Calculated properties

a mean-field microkinetic model on r²SCAN+rVV10//rev-vdW-DF2 (worse than guessing on published processes) predicts that three-step thermal Rh ALD on Rh(111) (Rh(acac)(COD) → O$_2$ → CH$_3$OH) (doses: 10 Pa for 2 s then 100 Pa for 10 s then 100 Pa for 10 s, with 5 s purges, acac: acetylacetonate, cod: 1,5-cyclooctadiene) (remark: this model missed its lab check; the model has no sink for the precursor's carbon, so any that stays limits growth; the slab's lower magnetic state isn't used; self-limited growth) has a net per-cycle Rh growth at 300 °C of 1.7 atoms/nm² and a net per-cycle Rh growth at 400 °C of 1.6 atoms/nm².